Computed values

[transition-state theory on r2SCAN+rVV10] amorphous-phase ZrSiO4, one Ar atom, at one cell's bottleneck, in a ring of 3 Zr, 3 Si and 6 O atoms, centred 0.77 Å from the nearest atom of the undisturbed glass, closest contact Ar to O 2.54 Å (remark: not checked against measurements; a learned potential made the glass; bonds of the glass change; uncertain by an order of magnitude or more; a real film may be far more permeable): log₁₀[P/(mol m⁻¹ s⁻¹ Pa⁻¹)] (that cell, dilute gas, 25 °C) = -80.6, log₁₀[P/(mol m⁻¹ s⁻¹ Pa⁻¹)] (that cell, dilute gas, 200 °C) = -56.1, log₁₀[P/(mol m⁻¹ s⁻¹ Pa⁻¹)] (that cell, dilute gas, 400 °C) = -43.7, log₁₀[P/(mol m⁻¹ s⁻¹ Pa⁻¹)] (that cell, dilute gas, 900 °C) = -31.1
[transition-state theory on PBE0-D3(BJ) on r2SCAN+rVV10 geometries] amorphous-phase As2Se3, one NH3 molecule (remark: not checked against measurements; a learned potential made the glass; uncertain by an order of magnitude or more; a real film may be far more permeable; in some cells one of the path's saddles is unconfirmed, so the barrier may be too low, or a lower path may be missing): dilute-gas permeability at 200 °C (log10 of the value in mol/(m s Pa), median of 5 cells) = -19.2, dilute-gas permeability at 400 °C (log10 of the value in mol/(m s Pa), median of 5 cells) = -18.1
[transition-state theory on r2SCAN+rVV10] bond-switching model of amorphous SiO2 at normal density, one HF molecule, at one cell's bottleneck, in a ring of 7 Si and 7 O atoms, centred 2.41 Å from the nearest atom of the undisturbed glass, closest contact H to O 1.66 Å (remark: not checked against measurements; the glass is a bond-switching model; uncertain by an order of magnitude or more; a real film may be far more permeable): log₁₀[P/(mol m⁻¹ s⁻¹ Pa⁻¹)] (that cell, dilute gas, 200 °C) = -13.5, log₁₀[P/(mol m⁻¹ s⁻¹ Pa⁻¹)] (that cell, dilute gas, 400 °C) = -13.9, log₁₀[P/(mol m⁻¹ s⁻¹ Pa⁻¹)] (that cell, dilute gas, 900 °C) = -14.2
[transition-state theory on rev-vdW-DF2 on r2SCAN+rVV10 geometries] amorphous-phase Al2O3, one triplet O2 molecule (remark: not checked against measurements; a learned potential made the glass; the search can miss sites where the gas takes an electron or reacts; for the intact gas, which may also react with the glass; uncertain by an order of magnitude or more; a real film may be far more permeable; in some cells the gas reacts beyond the saddle, or the gas is partly an ion, which semilocal DFT favours, or some of the gas's spin passes to the glass, or a lower path may be missing, or what the saddle joins is unconfirmed, or the barrier is only a lower bound for its path, or the top is approximate, as no saddle converged, or the gas only turns or shifts at the saddle): dilute-gas permeability at 25 °C (log10 of the value in mol/(m s Pa), median of 5 cells) = -87.4, dilute-gas permeability at 200 °C (log10 of the value in mol/(m s Pa), median of 5 cells) = -61.0, dilute-gas permeability at 400 °C (log10 of the value in mol/(m s Pa), median of 5 cells) = -47.6
[transition-state theory on r2SCAN+rVV10] amorphous-phase TiSi2O6, one HCl molecule, at one cell's bottleneck, in a ring of 2 Ti, 4 Si and 6 O atoms, centred 1.8 Å from the nearest atom of the undisturbed glass, closest contact H to O 2.14 Å (remark: not checked against measurements; a learned potential made the glass; for the intact gas, which may also react with the glass; uncertain by an order of magnitude or more; a real film may be far more permeable): log₁₀[P/(mol m⁻¹ s⁻¹ Pa⁻¹)] (that cell, dilute gas, 200 °C) = -30.7, log₁₀[P/(mol m⁻¹ s⁻¹ Pa⁻¹)] (that cell, dilute gas, 400 °C) = -26.1, log₁₀[P/(mol m⁻¹ s⁻¹ Pa⁻¹)] (that cell, dilute gas, 900 °C) = -21.4
[transition-state theory on r2SCAN on r2SCAN+rVV10 geometries] amorphous-phase GeSe2, one H2 molecule (remark: not checked against measurements; a learned potential made the glass; uncertain by an order of magnitude or more; a real film may be far more permeable): dilute-gas permeability at 25 °C (log10 of the value in mol/(m s Pa), median of 5 cells) = -20.3, dilute-gas permeability at 200 °C (log10 of the value in mol/(m s Pa), median of 5 cells) = -17.4, dilute-gas permeability at 400 °C (log10 of the value in mol/(m s Pa), median of 5 cells) = -15.8